DFT results

crystal	space group	functional	remark	net magnetization [μB per atom]
MgCrO4 (magnesium chromate)	Cmcm	r2SCAN	-	0.00
N2SnTh2	I4/mmm	r2SCAN	-	0.00
ErAlO3	Pnma	HSE06	4f moments left out	0.00
PCl2F	Pnma	r2SCAN+rVV10	-	0.00
As7In8P	F-43m	r2SCAN+rVV10	-	0.00
Mn2Se4Ti	Cm	r2SCAN	-	0.00
BaGa2SiS6	P1	HSE06	-	0.00
ZnBeGe2N4	Pmn21	r2SCAN	-	0.00
BaMgO4Sr2	Cmmm	r2SCAN	-	0.00
Fe3B2	P4/mbm	r2SCAN	-	1.44
O4SnV	P2/c	HSE06	-	0.00
NiAs-type scandium monotelluride	-	PBEsol	-	0.00